compound, symmetry, system, functional, D(E) averaged from about 0.4 eV below to about 0.4 eV above E_F [states/eV per atom]
Ca2Y3S6, C2/m, "Cl-on-S substitution (ClS) (site 2 of 2), 1/18 substitution", HSE06, 0.262